[r2SCAN+rVV10] clean cubic TaN(100) in a distorted geometry, surface Ta atom (bonded to 5 N, and to O of the adsorbate; 0.1 Å below the adsorbate-free surface's top heavy atom; one of 4 alike) beside intact adsorbed RuO4, adsorbed at a surface density of 0.65 × 10¹⁴ per cm² (remark: the thin slab distorts; the surface is metastable, as it has a lower form; partly dissociated, with a bond stretched by over 18%; may be in another magnetic state; a bond of the surface opens): minimum Ta–N bond length = 2.19 Å, maximum Ta–N bond length = 2.70 Å, Ta(surface)-O(adsorbate) bond distance = 1.81 Å